Simulation summary

We ran r2SCAN on a Ga atom (bonded to 4 O; 2.32 Å from the defect) at interstitial H (charge +1; as a hydroxyl; nearest metals Ga at 2.3 Å, Zn at 2.4 Å, Zn at 2.5 Å, Ga at 2.6 Å and Zn at 3.2 Å) in a-InGaZnO4 cooled at a rate of 3 × 10¹² K/s (remark: not checked against measurements; a learned potential made the glass; without the cell's charged background, about 0.2 eV higher per unit of positive charge; with the core hole its sign may differ) and found that its initial-state Ga 1s binding-energy shift (relative to its element's mean in the defect-free film) is -0.30 eV and its initial-state Ga 1s binding-energy shift (relative to the same atom without the defect) is -0.04 eV.